W at the fcc Cu Σ27(115)[1-10] symmetric tilt grain boundary (1.00 nm² per solute atom) was studied in RPBE (remark: the same calculation in r2SCAN missed its lab check), where its segregation energy at the most stable site, relative to a substitutional site in bulk Cu (negative = favorable segregation) equals -0.26 eV.